Computed values

DFT-HSE06 run on Cs₂Pt₃Se₄ (space group Fmmm) finished: calculated band gap = 2.16 eV
DFT-r2SCAN run on CaCoO₃ (space group Pnma) finished: calculated band gap = 0.42 eV
r²SCAN+rVV10 run on TaNbTe₆ (space group Amm2) finished: calculated band gap = 0.00 eV
DFT-HSE06 run on BaMoO₄ (space group I4₁/amd) finished: calculated band gap = 5.42 eV; vs observed: BaMoO4 (scheelite, I41/a): optical gap = 4.47 eV (powder, ball-milled 30 min at 850 rpm, crystallite size 27 nm, UV-Vis absorption)
DFT-HSE06 run on Be₅Al₆O₁₄ (space group P1) finished: calculated band gap = 7.60 eV
DFT-HSE06 run on Hg₄As₃P₅ (space group P1) finished: calculated band gap = 0.94 eV
G0W0 with spin-orbit coupling run on B₄As₃P (space group P4̄3m) finished: calculated band gap = 2.01 eV
DFT-HSE06 run on BaGeAs₂O₆ (space group P3̄m1) finished: calculated band gap = 3.94 eV
DFT-HSE06 run on CaGa₂O₄ (space group Pnma) finished: calculated band gap = 4.65 eV
DFT-HSE06 run on TlHg₃Cd₃SnAs₃Se₁₂ (space group P1) finished: calculated band gap = 2.31 eV
DFT-HSE06 run on BaGeF6 (space group R-3m) finished: calculated band gap = 8.51 eV
an optimally tuned hybrid run on Sc₆Si₁₀O₂₉ (space group P1̄) finished: calculated band gap = 8.14 eV